Calculated properties

Compound; Space group; Functional; Result
Mn2FeNiN; P4/mmm, tetragonal; r2SCAN meta-GGA; magnetic moment 2.1 μB/atom
V5Cr; Cmmm, orthorhombic; r2SCAN meta-GGA; "resistivity times mean free path along worst axis 7.13 ×10⁻¹⁶ Ω m²; spin polarisation of current 11 %"